We ran rVV10 on Hf2SnSe4Te2 (space group C2/m) (remark: doubtful: the cell and its end members may not have kept one structure) and found that its energy of mixing from Hf3Se4Te2 and Sn3Se4Te2 in the C2/m structure is 52.87 meV/atom.